free-standing (112) slab of tetragonal (P42/nmc) HfO₂ with 8 cation layers, indexed on a 3.6 × 3.6 × 5.2 Å cell, with 3 HCl taken up on each face per 36 Å² cell
functional: r2SCAN+rVV10
remark: not checked against measurements; it may have no barrier to the lower form; only metastable
mean cation–anion bond length in cation layer 1 (numbered from the surface, average of the two faces): 2.241 Å
mean cation–anion bond length in cation layer 2 (numbered from the surface, average of the two faces): 2.120 Å
mean cation–anion bond length in cation layer 3 (numbered from the surface, average of the two faces): 2.177 Å
mean cation–anion bond length in cation layer 4 (numbered from the surface, average of the two faces): 2.139 Å

a free-standing (001) film of 12 cation layers cut from monoclinic (P21/c) ZrO2, bare
functional: r2SCAN+rVV10
remark: not checked against measurements
mean cation–anion bond length in cation layer 1 (numbered from the surface, average of the two faces): 2.068 Å
mean cation–anion bond length in cation layer 2 (numbered from the surface, average of the two faces): 2.131 Å
mean cation–anion bond length in cation layer 3 (numbered from the surface, average of the two faces): 2.139 Å
mean cation–anion bond length in cation layer 4 (numbered from the surface, average of the two faces): 2.142 Å
mean cation–anion bond length in cation layer 5 (numbered from the surface, average of the two faces): 2.143 Å
mean cation–anion bond length in cation layer 6 (numbered from the surface, average of the two faces): 2.143 Å